First-principles data

r2SCAN+U gives CaCoO₃ (#11) a valence-band separation Ev1 − Ev2 within the VBM spin channel of 0.00 eV.

r2SCAN+U gives CaCrO₃ (#62) a valence-band separation Ev1 − Ev2 within the VBM spin channel of 0.00 eV.

r2SCAN+U gives Ni₂Pt₃O₈ (#12) a valence-band separation Ev1 − Ev2 within the VBM spin channel of 0.25 eV.

r2SCAN meta-GGA predicts that Nd3NiGaS7 (P63) has a valence-band separation Ev1 − Ev2 within the VBM spin channel of 0.00 eV.

r2SCAN+U+rVV10 predicts that Cu2FeCl6 (P-1) has a valence-band separation Ev1 − Ev2 within the VBM spin channel of 0.08 eV.

r2SCAN meta-GGA predicts that BaCu(CO3)2 (P-1) has a valence-band separation Ev1 − Ev2 within the VBM spin channel of 0.37 eV.

r2SCAN+rVV10 predicts that HgRuBr₂F₄ (#12) has a valence-band separation Ev1 − Ev2 within the VBM spin channel of 0.61 eV.

r2SCAN+rVV10 predicts that CsEuI₃ (#127) has a valence-band separation Ev1 − Ev2 within the VBM spin channel of 0.00 eV.

r2SCAN meta-GGA predicts that CmS₂ (#14) has a valence-band separation Ev1 − Ev2 within the VBM spin channel of 0.00 eV.

r2SCAN meta-GGA predicts that Cs₃Ag₂HP₄O₁₄ (#2) has a valence-band separation Ev1 − Ev2 within the VBM spin channel of 0.01 eV.

r2SCAN meta-GGA predicts that KBiCu₂F₈ (#97) has a valence-band separation Ev1 − Ev2 within the VBM spin channel of 0.00 eV.

r2SCAN+U+rVV10 predicts that saltonseaite (K₃NaMnCl₆) has a valence-band separation Ev1 − Ev2 within the VBM spin channel of 0.00 eV.

r2SCAN+U+rVV10 predicts that Rb₂CoI₄ (#11) has a valence-band separation Ev1 − Ev2 within the VBM spin channel of 0.00 eV.

r2SCAN+U predicts that YMn₂O₅ (#55) has a valence-band separation Ev1 − Ev2 within the VBM spin channel of 0.00 eV.

r2SCAN+U gives YAc₂MoO₆ (#14) a valence-band separation Ev1 − Ev2 within the VBM spin channel of 0.03 eV.

r2SCAN meta-GGA predicts that TlUOsO6 (Imma) has a valence-band separation Ev1 − Ev2 within the VBM spin channel of 0.05 eV.